Simulation summary

corundum (alumina), C_Al defect, overall spin moment 0 μB when the defect charge is +1, 1 μB when it is 0 by DFT-HSE06 (remark: such barriers missed their lab check, and real ones can be far lower) → classical electron trapping barrier from configuration-coordinate potential energy curves, defect charge +1 before capture 0.63 eV, Eb (Marcus), electron capture, q = +1 0.24 eV, classical hole capture barrier at charge 0 from the configuration coordinate diagram 1.12 eV, nonradiative hole capture barrier in the Marcus approximation, charge state 0 before capture 0.96 eV
4H-silicon carbide, V_Si–As_Si pair, both defects at cubic (k) sites of the Si sublattice, net magnetic moment 2 μB when the charge is -1 and 1 μB when it is -2 by DD-r²SCAN (remark: the spin is unsure; from an extrapolated curve; such barriers missed their lab check, and real ones can be far lower) → classical electron trapping barrier from configuration-coordinate potential energy curves, defect charge -1 before capture 0.29 eV
hexagonal La2O3 (space group P-3m1), Hf on La's site, net spin 1 μB at charge 0 and 0 μB at charge -1, in a metastable form at charge 0 by DFT-HSE06 (remark: one charge is never the lowest (negative U); such barriers missed their lab check, and real ones can be far lower) → classical electron trapping barrier from configuration-coordinate potential energy curves, defect charge 0 before capture 0.03 eV, Eb (Marcus), electron capture, q = 0 0.04 eV
silicon, Sn_Si–Au_Si pair, overall spin moment 1 μB when the defect charge is 0, 0 μB when it is -1 by HISS (remark: from an extrapolated curve; such barriers missed their lab check, and real ones can be far lower) → classical hole capture barrier at charge -1 from the configuration coordinate diagram 1.04 eV
α-quartz SiO2 (space group P3221), C on Si's site next to F on O's site, net spin 1 μB at charge 0 and 0 μB at charge -1, in a metastable form at charge -1 by DFT-r2SCAN (remark: it has rearranged away from the named sites; from an extrapolated curve; such barriers missed their lab check, and real ones can be far lower) → classical hole capture barrier at charge -1 from the configuration coordinate diagram 2.06 eV
wurtzite GaN (space group P63mc), In on Ga's site next to a vacancy of Ga, net spin 3 μB at charge 0 and 2 μB at charge -1 by HISS (remark: the spin is unsure; from an extrapolated curve; such barriers missed their lab check, and real ones can be far lower) → classical electron trapping barrier from configuration-coordinate potential energy curves, defect charge 0 before capture 0.80 eV, classical hole capture barrier at charge -1 from the configuration coordinate diagram 0.51 eV
monoclinic gallium oxide, V_Ga–N_O pair, mean bond lengths 1.84 Å to the 4 O neighbours of the Ga site and 1.87 Å to the 3 Ga neighbours of the O site, net magnetization 0 μB at charge +2 and 1 μB at charge +1 by DD-r²SCAN (remark: one charge is never the lowest (negative U); the same atoms are lower as another defect; it has rearranged away from the named sites; from an extrapolated curve; such barriers missed their lab check, and real ones can be far lower) → classical electron trapping barrier from configuration-coordinate potential energy curves, defect charge +2 before capture 0.06 eV
zinc oxide, Au_Zn defect, overall spin moment 0 μB when the defect charge is +1, 1 μB when it is 0 by DD-r²SCAN (remark: a lower electronic state was found; one vibration describes it poorly; such barriers missed their lab check, and real ones can be far lower) → classical electron trapping barrier from configuration-coordinate potential energy curves, defect charge +1 before capture 0.00 eV, Eb (Marcus), electron capture, q = +1 0.02 eV, classical hole capture barrier at charge 0 from the configuration coordinate diagram 0.01 eV, nonradiative hole capture barrier in the Marcus approximation, charge state 0 before capture 0.01 eV